First-principles data

1. COTe (R3m), +2% uniaxial strain along [11-20]: rVV10 (remark: doubtful: the differences between the cells may be largely numerical noise or rounding; without LO-TO splitting) highest zone-center phonon 1876 cm-1
2. Li2OsRuF12 (C2, No. 5): SevenNet-0 (machine-learned potential) shear modulus (Hill average) 9.91 GPa, Young's modulus (Hill average) 26.17 GPa, Poisson's ratio (Hill average) 0.321, longitudinal speed of sound in a polycrystal 2.968 km/s, transverse speed of sound in a polycrystal 1.526 km/s, elastic Debye temperature 216.3 K
3. L12 VPd3, [001] axis strained uniaxially by +1.5%: BEEF-vdW magnetic moment 0.34 μB/atom
4. Bi2AsS2 (C2/m, No. 12): DFT-HSE06 calculated band gap 0.76 eV